First-principles data

At the HSEsol level, ScInAl₂N₄ [P-4m2] shows a theoretical lowest direct band-gap energy E_dir of 3.159 eV.

According to DFT-r2SCAN, YBr₂Cl [P1] (remark: doubtful: it includes the strain energy of another functional's geometry) has a ΔE_f of -2.4 eV/atom.

At the DFT-HSE06 level, Al₂GeSe [I-42d] (+1% biaxial strain parallel to (001)) shows a theoretical lowest direct band-gap energy E_dir of 1.966 eV.

At the DFT-r2SCAN level, Zn₂SeTe [I-42d] shows a lowest ω_opt(Γ) (< 0 if imaginary) of 63.87 cm-1, a κ_l,avg (300 K) of 11.12 W/mK, a 300 K lattice thermal conductivity (LTC) transverse to the c axis of 11.09 W/mK, a c-axis component of the lattice thermal conductivity tensor at 300 K of 11.19 W/mK and a Tr(κ_L)/3 at 300 K with zero isotopic mass variance of 11.58 W/mK.

At the DFT-r2SCAN level, CsPbTlCl₆ [P312] (+2% biaxial strain parallel to (11-20)) shows a total energy per atom referenced to zero strain of 0.824 meV per atom and an average in-plane stress (tensile positive) of 0.184 GPa.

According to DFT-PBEsol, Cu2AlGaO4 [P-6m2] (2 + 2 superlattice) has a direction-averaged optical dielectric constant of 5.786, a κ_l,avg (300 K) of 30.52 W/mK, a 300 K lattice thermal conductivity (LTC) transverse to the c axis of 26.96 W/mK, a c-axis component of the lattice thermal conductivity tensor at 300 K of 37.65 W/mK, a Tr(κ_L)/3 at 300 K with zero isotopic mass variance of 31.00 W/mK and a static refractive index n(0) averaged over directions of 2.405.

According to DFT-r2SCAN, Pd4NiAu [P4/mmm] has a DOS within ~0.2 eV of E_F of 0.763 states/eV per atom, a spin polarization around the Fermi energy of -51.38 %, a Hill shear modulus of 53.25 GPa, a Young's modulus (Voigt–Reuss–Hill average) of 145.4 GPa, a C11 of 254.7 GPa and a C12 of 122.5 GPa.

According to DFT-PBEsol, FeMn₄ [I4/m] (external pressure of 4 GPa) has a cell volume per atom of 10 Å^3/atom.

At the r²SCAN+rVV10+SOC level, Cs₂HgClBr₃ [Immm] shows a cell volume per atom of 37 Å^3/atom.

At the DFT-r2SCAN level, SnGe₃ [R3m] (+0.5% biaxial strain parallel to (0001)) shows an out-of-plane strain normal to (0001) of -0.203 %.

At the DFT (LDA) level, Pb₃GeS₄ [R-3m] shows a ΔE_f of -0.6 eV/atom.

According to DFT-r2SCAN, CsRb₃H₄Se₄ [P1] has a direction-averaged optical dielectric constant of 2.855 and a static refractive index n(0) averaged over directions of 1.690.